Calculated properties

Task: estimate the transition-state theory on optB88-vdW//r²SCAN+rVV10 result for the reaction HfCp(OMe)3 → Hf(C5H5)(OMe)2* + OMe* (HfCp(OMe)3 = (cyclopentadienyl)trimethoxohafnium) at a full inhibitor layer of butanethiol (bound by BuSH → C4H9S* + ½ H2; 5.7 per nm²), less one molecule per cell, on bare (0001) face of ruthenium (1.57 nm² cell, gas at 10 Pa) (remark: not checked against measurements; from a constrained structure, not a true saddle; the final products' energy is unknown; with estimated vibrations).
Answer: log10 of the net rate per site in s⁻¹ at 150 °C, ignoring competing reactions -38.8, log10 of the net rate per site in s⁻¹ at 250 °C, ignoring competing reactions -32.5 and log10 of the net rate per site in s⁻¹ at 350 °C, ignoring competing reactions -28.1

Q: What does transition-state theory on HSE06-D3(BJ)//r²SCAN+rVV10 give for the reaction Ru(C6H6)(chd) → Ru(C6H6)* + chd (with further changes of bonds; Ru(C6H6)(chd) = (benzene)(1,3-cyclohexadiene)ruthenium) on amorphous SiO<sub>2</sub> with 4.1 OH/nm² (1.45 nm² cell, gas at 10 Pa) (remark: r2SCAN+rVV10 missed its lab check on sticking probabilities; a lower path may exist; an upper limit; one patch of a glass that a learned potential made; other bonds change too; the adsorbed product is no minimum; the products lie above the transition state; the slab has a lower form)?
A: The log10 of the net rate per site in s⁻¹ at 150 °C, ignoring competing reactions is -9.1, the log10 of the net rate per site in s⁻¹ at 250 °C, ignoring competing reactions is -7.5, the log10 of the net rate per site in s⁻¹ at 350 °C, ignoring competing reactions is -6.5 and the log10 of the net rate per site in s⁻¹ at 450 °C, ignoring competing reactions is -5.7.

Task: estimate the transition-state theory on rev-vdW-DF2//r²SCAN+rVV10 result for the reaction N-H* + Ge2H6 → N-GeH3* + GeH4 on amorphous Si3N4 with 4.3 NH2 and 4.3 NH per nm² (1.16 nm² cell, gas at 10 Pa) (remark: this method missed its lab check on sticking probabilities; its edge-sharing tetrahedra may be unusually reactive; one patch of a glass that a learned potential made; the slab has a lower form).
Answer: log10 of the net rate per site in s⁻¹ at 150 °C, ignoring competing reactions -11.6, log10 of the net rate per site in s⁻¹ at 250 °C, ignoring competing reactions -9.3, log10 of the net rate per site in s⁻¹ at 350 °C, ignoring competing reactions -7.7 and log10 of the net rate per site in s⁻¹ at 450 °C, ignoring competing reactions -6.6

Q: What does transition-state theory on rev-vdW-DF2//r²SCAN+rVV10 give for the reaction Ta(NtBu)(NMe2)3 → Ta(NtBu)(NMe2)2* + NMe2* (Ta(NtBu)(NMe2)3 = (tert-butylimido)tris(dimethylamido)tantalum) at a full inhibitor layer of butanethiol (bound by BuSH → C4H9* + S* + ½ H2; 2.7 per nm²), less one molecule per cell, on bare (110) face of tungsten (1.48 nm² cell, gas at 10 Pa) (remark: not checked against measurements; a higher saddle may lie on the way; the inhibitors move aside, over an unknown barrier; the product can fall back, so it assumes a further step that takes 1 s; with estimated vibrations)?
A: The log10 of the net rate per site in s⁻¹ at 150 °C, ignoring competing reactions is -7.9, the log10 of the net rate per site in s⁻¹ at 250 °C, ignoring competing reactions is -10.0 and the log10 of the net rate per site in s⁻¹ at 350 °C, ignoring competing reactions is -11.5.

Q: What does transition-state theory on rev-vdW-DF2//r²SCAN+rVV10 give for the reaction O-H* + Ru(EtCp)2 → O-Ru(EtCp)* + EtCpH (Ru(EtCp)2 = bis(ethylcyclopentadienyl)ruthenium) at a full inhibitor layer of ethanol (bound by EtOH + OH* → C2H5O* + H2O; 5.4 per nm²), less one molecule per cell, on amorphous Al2O3 with 7.2 OH per nm² (1.11 nm² cell, gas at 10 Pa) (remark: not checked against measurements; no saddle was found; one patch of a glass that a learned potential made; the products lie above the transition state; the slab has a lower form; with estimated vibrations)?
A: The log10 of the net rate per site in s⁻¹ at 150 °C, ignoring competing reactions is -24.8, the log10 of the net rate per site in s⁻¹ at 250 °C, ignoring competing reactions is -20.5 and the log10 of the net rate per site in s⁻¹ at 350 °C, ignoring competing reactions is -17.6.